Calculated properties

r²SCAN predicts that Ca3CrN3 (space group Cmcm) has a density of 3.30 g/cc, an E<sub>hull</sub> (compound itself excluded from the hull) of -51 meV per atom and an atomization energy per atom of 4.53 eV per atom.
r2SCAN+rVV10 gives Hg<sub>3</sub>BeSe<sub>4</sub> (space group P-43m) a density of 7.55 g/cc and an atomization energy per atom of 2.47 eV per atom.
r²SCAN gives Ca6VO8 (space group Fm-3m) a density of 3.36 g/cc, an E<sub>hull</sub> (compound itself excluded from the hull) of 32 meV per atom and an atomization energy per atom of 5.78 eV per atom.
r²SCAN predicts that ReAlGe (space group I4mm) has a density of 11.12 g/cc, an E<sub>hull</sub> (compound itself excluded from the hull) of -23 meV per atom and an atomization energy per atom of 5.27 eV per atom.
r²SCAN gives Cr<sub>5</sub>B<sub>2</sub>P (space group I4/mcm) a density of 6.45 g/cc, an E<sub>hull</sub> (compound itself excluded from the hull) of 11 meV per atom, an atomization energy per atom of 4.50 eV per atom and a density of states at the Fermi energy of 0.65 per eV per atom.
r²SCAN gives chalcopyrite copper gallium sulfide (space group I-42d) a density of 4.41 g/cc, an E<sub>hull</sub> (compound itself excluded from the hull) of -69 meV per atom and an atomization energy per atom of 3.86 eV per atom. As measured, CuGaS2 (I-42d) has a density of 4.35 g/cm³ (gallite, calculated from X-ray cell).
r²SCAN gives orthorhombic perovskite barium plutonate a density of 8.47 g/cc, an E<sub>hull</sub> (compound itself excluded from the hull) of -25 meV per atom and an atomization energy per atom of 6.10 eV per atom. In experiments on BaPuO3 (perovskite type), the density is 8.385 g/cm³ (X-ray cell volume).
r²SCAN gives TiVB<sub>3</sub> (space group Cmcm) a density of 5.02 g/cc, an E<sub>hull</sub> (compound itself excluded from the hull) of 21 meV per atom, an atomization energy per atom of 6.60 eV per atom and a density of states at the Fermi energy of 0.15 per eV per atom.
r²SCAN gives LaPtBr (space group P213) a density of 7.71 g/cc, an E<sub>hull</sub> (compound itself excluded from the hull) of 354 meV per atom and an atomization energy per atom of 4.99 eV per atom.
r²SCAN predicts that Sc<sub>12</sub>Co<sub>5</sub>Al (space group Immm) has a density of 4.14 g/cc, an E<sub>hull</sub> (compound itself excluded from the hull) of 17 meV per atom, an atomization energy per atom of 4.41 eV per atom and a density of states at the Fermi energy of 0.74 per eV per atom.
vdW-DF-cx gives RhBiSb (space group P2<sub>1</sub>/c) a density of 10.37 g/cc, an E<sub>hull</sub> (compound itself excluded from the hull) of 1 meV per atom and a density of states at the Fermi energy of 0.12 per eV per atom.
r2SCAN+rVV10 predicts that chalcopyrite lithium indium diselenide has a density of 4.48 g/cc, an E<sub>hull</sub> (compound itself excluded from the hull) of -57 meV per atom and an atomization energy per atom of 3.44 eV per atom. In experiments on LiInSe2 (orthorhombic, Pna21), the density is 4.47 g/cm³.
r²SCAN predicts that NiCrO4 (space group Cmcm) has a density of 4.27 g/cc, an E<sub>hull</sub> (compound itself excluded from the hull) of -91 meV per atom and an atomization energy per atom of 4.90 eV per atom.
LDA predicts that pyrochlore La2Hf2O7 (space group Fd-3m) has a density of 8.28 g/cc and an E<sub>hull</sub> (compound itself excluded from the hull) of -61 meV per atom. In the lab, La2Hf2O7 (Fd-3m) shows a density of 7.84 g/cm³ (pyrochlore).
r²SCAN gives ordered GdI<sub>0.5</sub>Cl<sub>2.5</sub> (space group Amm2) a density of 4.48 g/cc, an E<sub>hull</sub> (compound itself excluded from the hull) of 28 meV per atom and an atomization energy per atom of 4.39 eV per atom.
PBEsol gives LaMg2Bi2 (space group P-3m1) a density of 6.67 g/cc, an E<sub>hull</sub> (compound itself excluded from the hull) of 22 meV per atom and a density of states at the Fermi energy of 0.54 per eV per atom.